Calculated properties

LDA predicts that C14 Fe<sub>2</sub>Sc has a μ<sub>spin</sub>(Sc) of 0.17 μ_B and a μ<sub>spin</sub>(Fe) of 1.14 μ_B.